Simulation summary

[scalar-relativistic ωB97M-V] Mg + Cd system (two neutral atoms in free space), lowest-energy state found, with respect to the isolated atoms (remark: not checked against measurements): interatomic potential energy U(r) at r = 3 Å = 0.098 eV
[scalar-relativistic LDA] Be + Ba system (two neutral atoms in free space), lowest-energy state found, with respect to the isolated atoms (remark: not checked against measurements): interatomic potential energy U(r) at r = 0.125 Å = 10137.4 eV, interatomic potential energy U(r) at r = 0.15 Å = 7399.9 eV, interatomic potential energy U(r) at r = 0.2 Å = 4326.0 eV, interatomic potential energy U(r) at r = 0.25 Å = 2702.4 eV, interatomic potential energy U(r) at r = 0.3 Å = 1785.3 eV, interatomic potential energy U(r) at r = 0.35 Å = 1243.0 eV
[scalar-relativistic PBE0] Ar + Mn system (two neutral atoms in free space), lowest-energy state found, with respect to the isolated atoms (remark: not checked against measurements): interatomic potential energy U(r) at r = 1.8 Å = 3.958 eV, interatomic potential energy U(r) at r = 2 Å = 2.152 eV, interatomic potential energy U(r) at r = 2.2 Å = 1.278 eV, interatomic potential energy U(r) at r = 2.4 Å = 0.802 eV, interatomic potential energy U(r) at r = 2.6 Å = 0.511 eV, interatomic potential energy U(r) at r = 2.8 Å = 0.322 eV
[scalar-relativistic r2SCAN] V + Ir system (two neutral atoms in free space), lowest-energy state found, with respect to the isolated atoms (remark: not checked against measurements): interatomic potential energy U(r) at r = 0.3 Å = 9852.8 eV, interatomic potential energy U(r) at r = 0.35 Å = 6574.3 eV, interatomic potential energy U(r) at r = 0.4 Å = 4482.0 eV, interatomic potential energy U(r) at r = 0.45 Å = 3136.7 eV, interatomic potential energy U(r) at r = 0.5 Å = 2256.3 eV, interatomic potential energy U(r) at r = 0.6 Å = 1236.3 eV